Calculated properties

Calculations on LaTaNbPt2 (I-4m2) with DFT (PBEsol) yield a density of states N(E) averaged over approximately EF ± 0.2 eV of 1.338 states/eV per atom.

Calculations on ZrTiAg2In2 (P-4m2) with DFT (PBEsol) yield an average volume per atom of 21.2 A^3/atom.

Calculations on orthorhombic InPd3 (Pmm2) (on the lattice of Pd3Ag) with DFT-LDA yield a density of states N(E) averaged over approximately EF ± 0.2 eV of 0.600 states/eV per atom and a ⟨vF⟩ of 4.466 10⁵ m/s.

With DFT-LDA, we obtain for LiCaBi (P63mc) a formation energy from the elements of -0.69 eV/atom.

With HSE06 hybrid DFT, we obtain for TiPtGe (P-6m2) an average volume per atom of 15.2 A^3/atom.

With r2SCAN meta-GGA, we obtain for GaAlN2 (Cm) a theoretical band-gap energy of 3.47 eV.

Calculations on tetragonal Ni5V (P4/mmm) with WC yield a magnetization M of 0.35 μB per atom.

Calculations on cubic Cr4NbHf (F-43m) (+3% biaxial strain in the (110) plane, other dimensions held) with DFT (PBEsol) yield a lowest Γ-point phonon frequency excluding acoustic modes (imaginary reported as negative) of 156.2 cm^-1.

With HSE06 hybrid DFT, we obtain for orthorhombic CuAg5 (Pmmm) an average volume per atom of 16.8 A^3/atom.

Calculations on In5P2As3 (Cm) (at 1.5 GPa) with HSE06 hybrid DFT yield an average volume per atom of 26.7 A^3/atom.

With DFT (PBEsol), we obtain for cubic AgCa2Sb (Fm-3m) an isotropic aggregate VP of 4.060 km/s, an isotropic aggregate VS of 2.352 km/s and a θD from the mean sound velocity of 263.2 K.

With r2SCAN meta-GGA, we obtain for tetragonal Nb4Ta2TiZrGe4 (I4mm) a formation energy from the elements of -0.50 eV/atom.

Calculations on cubic SnCaF6 (Fm-3m) with HSE06 hybrid DFT yield a theoretical Eg (direct) of 8.098 eV.

With HSE06+D3, we obtain for monoclinic In2TeSe (Cm) (remark: without LO-TO splitting) a maximum zone-center phonon frequency (no LO-TO splitting) of 215 cm^-1.

With DFT-LDA, we obtain for orthorhombic Cu4TiAgPt4 (Pmmm) (at 5 GPa) a density of states N(E) averaged over approximately EF ± 0.2 eV of 0.505 states/eV per atom.

With DFT (PBEsol), we obtain for hexagonal NiCrP (P-62m) a density of states N(E) averaged over approximately EF ± 0.2 eV of 0.810 states/eV per atom, a spin polarisation in the vicinity of the Fermi level of -10.49 % and a largest local spin magnetic moment μ_spin of 1.010 μ_B.

With r2SCAN meta-GGA, we obtain for rhombohedral In2Bi2S (R-3m) an average volume per atom of 27.8 A^3/atom.

With PET-OMAD-S (machine-learned potential), we obtain for triclinic WScBe2S3O3 (P1) a Hill-averaged shear modulus GH of 54.41 GPa, a polycrystalline Young's modulus (Hill) of 141.4 GPa, a Poisson's ratio (Voigt–Reuss–Hill average) of 0.300, an isotropic aggregate VP of 6.169 km/s, an isotropic aggregate VS of 3.299 km/s and a θD from the mean sound velocity of 466.7 K.

Calculations on trigonal Au2Pt2Mo (P-3m1) (+2% uniaxial strain along [1-100], other dimensions held) with MACE-MPA-0 (machine-learned potential) (remark: without LO-TO splitting) yield a maximum zone-center phonon frequency (no LO-TO splitting) of 153 cm^-1.

Calculations on cubic PdSrF6 (Fm-3m) with DFT-LDA yield an incompressibility of 61 GPa.

With DFT (PBEsol), we obtain for trigonal Hf2C (P-31m) (on the lattice of Nb2C) a theoretical band-gap energy of 0.00 eV.

Calculations on In2Ga2Se2STe (Cm) with rVV10 (remark: doubtful: the gap is so narrow that the bands may be inverted) yield a me* of 0.12 mₑ.

With r2SCAN+D3(BJ), we obtain for monoclinic PbZr2GeS6Se2 (Cm) (at 1.5 GPa) a theoretical Eg (direct) of 0.827 eV.

Calculations on tetragonal ZrLi4S4 (I-42m) with HSE12s (remark: without LO-TO splitting) yield a maximum zone-center phonon frequency (no LO-TO splitting) of 465 cm^-1.

Calculations on rhombohedral HgCd3S2Se2 (R3m) (+3.38% shear strain between [0001] and [11-20]) with Stillinger-Weber (force field) (remark: without LO-TO splitting) yield a maximum zone-center phonon frequency (no LO-TO splitting) of 364 cm^-1.

Calculations on trigonal CdScCsF6 (P312) with r2SCANh yield a theoretical band-gap energy of 7.02 eV.

With PET-OMAD-S (machine-learned potential), we obtain for Zr2InZn6 (P6/mmm) an incompressibility of 87 GPa.

With PET-OMat-S (machine-learned potential), we obtain for tetragonal Ni2PtGe3 (P4/mmm) an average volume per atom of 14.2 A^3/atom.

Calculations on RhPd (P-6m2) with DFT-LDA yield a theoretical band-gap energy of 0.00 eV.

With DFT (PBEsol), we obtain for orthorhombic PtIrRuTi (Pmmm) a formation energy from the elements of -0.65 eV/atom.

With r2SCAN meta-GGA, we obtain for orthorhombic Ru2Ge (Immm) a density of states N(E) averaged over approximately EF ± 0.4 eV of 0.923 states/eV per atom and a Γ-point frequency of the computational cell's topmost phonon branch of 272.3 cm^-1.

Calculations on tetragonal NiPd2Sc3 (P4/mmm) (-3% uniaxial strain along [110], other dimensions held) with r2SCAN meta-GGA (remark: doubtful) yield a strain energy of 8.451 meV atom⁻¹.